DFT results

According to rev-vdW-DF2, the reaction ScCp2Cl* + Al* → ScCp2* + AlCl* on Al/Sc-terminated Al3Sc(111) has a Sc-Cl distance in the transition state (breaking bond) of 4.34 Å, a Cl-Al distance in the transition state (forming bond) of 2.79 Å, a magnitude of the transition state's imaginary frequency (rigid slab) of 60 cm-1, a net Bader charge on the adsorbate in the transition state of -0.17 e and a zero-point correction to the forward barrier of -0.05 eV.